{"formula": "RbScCr2O8", "sg": "P-3m1", "xc": "r2SCAN meta-GGA", "net magnetic moment μ [μ_B/atom]": 0.0}